DFT results

* Si2CGe (P3m1), As substituting for C (site 2 of 2), 1 in 8: r2SCAN meta-GGA substitution energy -0.43 eV
* copper (001), film thickness 5.5 Å: DFT (PBEsol) theoretical Eg 0.00 eV; vs lab value: bulk Cu (Fm-3m): band gap 0 eV (a metal, no gap)